DFT results

- monoclinic ZrO2 (P21/c), C on O's site next to N on O's site, charge 0, spin 1/2, on the O site with 4 Zr at a mean 2.21 Å and the O site with 3 Zr at a mean 2.09 Å, about C1 symmetry, nucleus: Zr with 6 O at 2.07 to 2.31 Å and 1 C at 2.41 Å, 3.69 Å from the atom with the most spin: r²SCAN on HSE06 geometries (remark: this charge is never the stable one; the sign means little, as η is near 1) quadrupole coupling eQVzz/h of ⁹¹Zr -34.3 MHz